Computed values

## GaHfPdRh (space group F-43m, no. 216)
r²SCAN results
ΔH_f: -0.81 eV/atom

## Au5CuY6 (space group Cmmm, no. 65)
r²SCAN results
ΔH_f: -0.80 eV/atom

## FeNbTi4 (space group C2/m, no. 12)
r²SCAN results
ΔH_f: 0.01 eV/atom

## PdRh4Ti5 (space group Pmmm, no. 47)
r²SCAN results
ΔH_f: -0.74 eV/atom

## Co3FeSe4 (space group Cm, no. 8)
r²SCAN results
ΔH_f: -0.30 eV/atom

## MnTiVW (space group F-43m, no. 216)
r²SCAN results
ΔH_f: -0.01 eV/atom

## Ca2MgNiSr (space group P4/mmm, no. 123)
r²SCAN results
ΔH_f: 0.01 eV/atom

## TlSr2FeO5 (space group Cmc21)
r²SCAN+U results
ΔH_f: -2.14 eV/atom